Computed values

When Mg_4 on NH-terminated TiN(111), NH filling every site of the next N layer (unreacted with the surface) is calculated with r2SCAN+rVV10 (remark: this method missed its lab check; an idealized termination), the energy of the non-flat (heaped or upright) geometry referenced to the flat-lying geometry is 0.48 eV.

We ran HSE06 on N on C's site near the interface of SiO2 on the polar faces of 4H-SiC (1.5 Å into the 4H-SiC from interface 1, the Si face, (0001), of 4H-SiC against SiO2, at a site bonded to 4 Si) (remark: one site in one model; this method missed its lab check) and found that its thermodynamic transition level ε(+1/0) relative to the 4H-SiC valence band maximum is 3.09 eV, its EC − ε(+1/0) of 4H-SiC is 0.05 eV, its (+1/0) charge transition level above the a-SiO₂ VBM is 5.25 eV and its E_CBM(a-SiO₂) − ε(+1/0) is 2.22 eV.

When the Zr_Si–Hf_Si complex in quartz (silicon(IV) oxide) [P3₂21] (charge +1, spin 1/2, about C1 symmetry, nucleus: O with 1 Si at 1.62 Å and 1 Zr at 1.90 Å, 2.52 Å from the atom with the most spin) is calculated with HSE06, the ¹⁷O isotropic hyperfine coupling constant is -6.37 MHz, the anisotropic part b of the ¹⁷O hyperfine interaction (A∥ = a_iso + 2b) is -7.56 MHz, the oxygen-17 quadrupole coupling constant (QCC) is -2.69 MHz, the asymmetry parameter η is 0.35, the spin density integrated over the atom's Voronoi cell is 0.040 electrons and the net s-electron spin within the atom's projector augmented-wave sphere is 0.001 electrons.

When SiF₃ adsorbed on the Ru/Si-terminated (110) facet of RuSi with CsCl-type structure at an Cl precoverage of 3.1 per nm² (0.97 nm² cell) is calculated with optB88-vdW//rev-vdW-DF2 (remark: the same calculation in rev-vdW-DF2 missed its lab check on clean surfaces), the reaction energy to form it from the gases HF, SiH₄ and H₂ is -5.08 eV and the adsorption energy difference from the bare surface (positive if weaker) is -0.07 eV.

We ran r2SCAN ΔSCF on an O atom (neighbours Ga at 1.91 Å (which has 4 O), Zn at 1.96 Å (3 O), Zn at 2.07 Å (4 O), Zn at 2.14 Å (4 O); 3.06 Å from the defect) at an O vacancy with one H 2.2 Å away (charge -1; as H on metal; the missing O was bonded to 1 Ga and 3 Zn; the metals nearest to the vacant site are Ga at 1.5 Å, Zn at 1.7 Å, Zn at 1.8 Å, Zn at 2.0 Å and Ga at 3.3 Å) in amorphous Ga-Zn oxide (Ga:Zn = 1:1) (remark: not checked against measurements; a learned potential made the glass; metals trap two of the electrons; without the cell's charged background, about 0.2 eV higher per unit of positive charge) and found that its O 1s BE shift vs. mean O BE of the defect-free film is 0.35 eV.

When a Si atom (in C3H9Si; bonded to 3 C, and to O of the surface) of reacted SiMe3Cl (split into C3H9Si (on O and Y) and Cl (on Y)) on clean Y₂O₃(111) (bixbyite, space group Ia-3) (coverage 0.52 per nm²) is calculated with r2SCAN ΔSCF on r2SCAN+rVV10 geometries (remark: not checked against measurements; other products may be lower), the Si 2p3/2 binding energy minus that of Si bonded to 3 C and one Cl in Si(CH3)3Cl gas is -1.21 eV, the initial-state contribution to the Si 2p3/2 core-level binding-energy shift relative to Si bonded to 3 C and Cl in gaseous SiMe3Cl is -0.30 eV and the final-state (screening) part of the Si 2p3/2 shift relative to Si bonded to 3 C and Cl in gaseous SiMe3Cl is -0.91 eV.

When P occupying Ru sites at the coincidence-lattice interface of RuAl(110) against Ta-terminated TaN(0001) (WC structure) (one solute atom per 1.51 nm², matched at 6:10 surface cells, rotated by 24.7°, TaN strained by 1.6% and -0.5%) is calculated with PBEsol (remark: not checked against measurements; an idealized interface, with no sites tried inside the TaN; a lower, rearranged form isn't counted), the minimum segregation energy over all sites, relative to a substitutional site in bulk RuAl (negative if bound) is -0.94 eV.

When the reaction Mo(CH2CHCH2)Cp(CO)2* → MoCp(CO)2* + CH2CHCH2* on Mo(321) precovered with 10.8 NH per nm² (1.67 nm² cell) is calculated with optB88-vdW//rev-vdW-DF2 (remark: the same calculation in rev-vdW-DF2 missed its lab check on clean surfaces' barriers; an adsorbed state may be short-lived; it may split as it lands; only an estimate, as no saddle converged), the forward barrier Ea,fwd, referenced to the adsorbed reactant is 1.25 eV.